DFT results

[GFN1-xTB (tight binding)] GaB₃N₂P₂ [P3m1]: mean atomic volume = 13.7 Å^3/atom